Computed values

| Compound | Space group | Case | Functional | Remark | Result |
|---|---|---|---|---|---|
| adsorbed Al(CH3)3 on NiAl(110) (mixed Al/Ni termination, PF3 precoverage 3.2 nm⁻²) | - | A = 0.94 nm² | rev-vdW-DF2 | it may split as it lands | net charge of the adsorbed species by Bader analysis -0.02 e; work function change upon adsorption, ΔΦ -0.16 eV; top harmonic vibrational frequency of the adsorbed species 3048 cm⁻¹ |
| m-zirconia | - | Ti_Zr–N_O, charge 0, spin 1/2, on the O site with 3 Zr at a mean 2.09 Å, about C1 symmetry, nucleus: Zr with 6 O at 2.05 to 2.25 Å and 1 N at 2.18 Å, 2.18 Å from the atom with the most spin | r²SCAN on HSE06 geometries | hardly checked against measurements for such a metal; this charge is never the stable one; the isotropic part is numerically unsure by about 3 MHz; the isotropic part lacks core polarization; in a test radical the isotropic part was over 25% off the all-electron value | isotropic ⁹¹Zr HFCC 12.2 MHz |
| titanium silicon carbide | P6_3/mmc, #194 | potassium diffusing by the vacancy mechanism, replacing silicon, with a silicon-site vacancy as its partner | RPBE on r²SCAN geometries | the same calculation in r2SCAN missed its lab check | activation energy for diffusion with a frozen-in vacancy concentration 0.87 eV |
| amorphous In-Ga-Zn oxide (In:Ga:Zn = 5:1:6) | - | In atom (with a share of the trapped electrons; neighbours O at 2.14, 2.19, 2.23 and 2.35 Å; nearest metal Zn at 2.53 Å; 2.51 Å from the defect) at interstitial H (charge -1; as a hydroxyl; nearest metals Zn at 2.3 Å, Zn at 2.4 Å, Zn at 2.5 Å, In at 2.5 Å and Zn at 2.8 Å) | LAK on r²SCAN geometries | such values missed their lab check, which had only other elements; a learned potential made the glass; it may ionize in a larger cell; metals trap two of the electrons, and in HSE06 such forms are almost never as stable as charge +1 | C_Q (e²qQ/h) of ¹¹⁵In -383 MHz; EFG asymmetry parameter η 0.68 |
| near-interfacial V_Si center in a Si2N2O-on-Si(001) stack | - | 0.9 Å into the Si from interface 2, at a site bonded to 1 N + 1 O + 2 Si | HSE | one site in one model; its rebonding leaves an atom further out short of a bond; a broken-symmetry spin state; this method missed its lab check | effective correlation energy U_eff at charge state +1 0.24 eV |
| SiO2(101) (α-cristobalite, 4.9 single silanols/nm²) | - | band of the O-H stretch of weakly hydrogen-bonded OH bonded to Si (mixed with the O-H stretch of OH bonded to Si; one mode per cell) at the reacting site after the step B-O-H* + HfCl4 → B-O-HfCl3* + HCl (earlier: BCl3 binds at O-H and loses Cl as HCl, then H2O replaces the grafted group's Cl with OH, releasing HCl (twice)), simulation cell of 1.6 nm² | rev-vdW-DF2 | not checked against measurements; the product may have lower forms | IR intensity per cell with the field normal to the surface 0.8 km/mol |
| OH-terminated Si(111) (one OH per surface Si atom) | - | band of the Si-O stretch of OH bonded to Si (5 modes per cell) at the reacting site before the step O-H* + SiMe3(NMe2) → O-SiMe3* + HNMe2, simulation cell of 1.2 nm² | r²SCAN+rVV10 | not checked against measurements; an idealized termination | IR intensity per cell with the field normal to the surface 220 km/mol |
| ζ-niobium pentoxide | - | W_i | r²SCAN with HSE06 band edges | a lower state may be missing; an unsure finite-size correction; the guest may have taken a host atom's site; such peaks were too low in GaN | vertical emission energy for radiative hole capture by the +4 state 1.61 eV |
| gas-phase ion-pair formation e⁻ + NbCl5(NCMe) → NbCl5⁻ + MeCN⁺ + e⁻ | - | NCMe: acetonitrile | B2GP-PLYP-D3(BJ)//ωB97X-D3(BJ) | not checked against measurements | reaction threshold energy from thermochemistry at 0 K 9.81 eV |
| beta-silicon nitride | P6_3/m, #176 | H_i–Si_N, at the N site with 3 Si neighbors (average distance 1.74 Å), spin moment 1 μB in the +1 charge state and 0 μB in the 0 charge state | r²SCAN | one charge is never the lowest (negative U); this method missed its lab check | (+1/0) charge transition level above the VBM 0.82 eV; (+1/0) charge transition level below the CBM 4.17 eV |
| bare ZnO(10-10) in the wurtzite structure | - | ordered monolayer of the thiol C12H10S (R-SH → RS* + H*, R = biphenyl-4-yl, H* on a surface anion), 2.98 molecules/nm², 1 per cell | rev-vdW-DF2 | this kind of calculation missed its lab check; such tilts were far too large | chain tilt with respect to the substrate normal 50 deg |
| (01-12) GaF3 with one additional GaF3 unit | - | ligand transfer F* + SiCl4 → Cl* + SiFCl3, which hands Cl to the added Ga atom (originally bonded to 6 F), cell area 2.01 nm² | r²SCAN+rVV10 | - | change in zero-point energy from the adsorbed state to the transition state -0.02 eV; change in zero-point energy from the separated reactants to the transition state 0.01 eV; zero-point correction to the adsorption energy before reaction 0.02 eV |